compound	space group	functional	result
BaSb$_2$O$_6$	Fddd, #70	r²SCAN	barium 5p occupation number per atom 5.9; centroid of the occupied Ba 5p PDOS (E$_{VBM}$ = 0) -9.55 eV; antimony 5s occupation number per atom 0.7; centroid of the occupied Sb 5s PDOS (E$_{VBM}$ = 0) -7.50 eV; antimony 5p occupation number per atom 1.1; centroid of the occupied Sb 5p PDOS (E$_{VBM}$ = 0) -4.00 eV
Ag$_3$Zn$_3$Ga$_2$	C2/m, #12	r²SCAN	formation energy 0.05 eV atom⁻¹